First-principles data

[HSE06] vanadium on In's site in free-standing monolayer InSe (remark: a hybrid suits the metal reservoir poorly; not checked against measurements): formation energy when neutral (from bcc V and solid In) = 0.09 eV
[HSE06] single Cl atom adsorbed on free-standing monolayer 2H-MoS₂ under −2% biaxial strain (remark: not checked against measurements): formation energy when neutral (from Cl2 gas) = 0.78 eV
[rev-vdW-DF2] Se-site NH₃ substitutional in a freestanding trigonal-prismatic (2H) WSe₂ monolayer (remark: the same atoms are lower as another defect; not checked against measurements): formation energy when neutral (from N2 gas, H2 gas and solid Se) = 1.71 eV